DFT results

In2AsP in P4/mmm, 1 + 1 superlattice / DFT (LDA) / B0 78 GPa